compound; symmetry; system; theory; theoretical smallest direct gap [eV]
Ca2MgSe3(1 0 0); #71; 8.1 Å thick film; HISS; 2.649